DFT results

monoclinic Cr5Te2Se6 (C2/m)
functional: r2SCAN
maximum ρλ over the transport axes: 64.6 ×10⁻¹⁶ Ω m²
current spin polarization: 77 %

orthorhombic Ga2CuLaSi (Imm2)
functional: r2SCAN
E_f: -0.5 eV atom⁻¹

C17H14Cu2I2NP (P-1)
functional: r2SCAN+rVV10
elastic stiffness constant C44: 7.2 GPa
elastic stiffness constant C55: 3.6 GPa
elastic stiffness constant C66: 4.7 GPa
elastic stiffness constant C14: 0.0 GPa
elastic stiffness constant C15: -0.5 GPa
elastic stiffness constant C16: -0.2 GPa

Ti3CPN (P-3m1)
functional: r2SCAN
density of states at the Fermi level: 0.22 per eV per atom

orthorhombic GaRu2Sc8 (Imm2)
functional: r2SCAN
remark: metallic, and in good metals electrons carry most of the heat
Pugh ratio (K/G): 2.98
vl: 5.14 km/s
shear-wave speed cs: 2.47 km/s
Debye-averaged speed of sound: 2.78 km/s
Debye temperature (ΘD): 302 K
minimum lattice contribution to the thermal conductivity: 0.75 W/m·K

AuInCr4S8 (F-43m)
functional: r2SCAN
saturation magnetization: 0.52 T

hexagonal In2CoMg6 (P-62m)
functional: r2SCAN
Co 3d orbital occupancy per atom: 8.2
centre of gravity of the occupied Co 3d states with respect to the Fermi energy: -1.45 eV
In 5s orbital occupancy per atom: 1.6
centre of gravity of the occupied In 5s states with respect to the Fermi energy: -5.52 eV
In 5p orbital occupancy per atom: 3.3
centre of gravity of the occupied In 5p states with respect to the Fermi energy: -2.59 eV

Ag2Zn(CO3)2 (R-3)
functional: r2SCAN
E_f: -1.1 eV atom⁻¹